First-principles data

crystal & functional & remark & Hf-Cl distance in the transition state (breaking bond) [Å] & Cl-Si distance in the transition state (forming bond) [Å] & magnitude of the transition state's imaginary frequency (rigid slab) [cm-1] & net Bader charge on the adsorbate in the transition state [e] & zero-point correction to the forward barrier [eV] \\
\hline
elementary reaction HfCl$_4$(ads) + SiI$_3$(ads) → HfCl$_3$(ads) + SiClI$_3$(ads) on the Si-terminated (210) surface of HfSi in the b < c < a setting & rev-vdW-DF2 & close to its periodic image, so may depend on the cell's size; the barrier may be too low, as DFT didn't follow the whole path; a much lower path may exist & 3.76 & 2.30 & 35 & -1.10 & 0.00 \\